Simulation summary

OFR2 predicts that C15 CaNi$_2$ has an average volume per atom of 14.8 Å3/atom.